{"formula": "Pb₂RuCaO₆", "sg": "R3, #146", "case": "R3-ordered, unlike-pair fraction 43%", "xc": "r²SCAN+rVV10", "remark": "doubtful: it includes the strain energy of another functional's geometry", "energy relative to the R-3 order with 57% unlike pairs [meV/atom]": 34.23}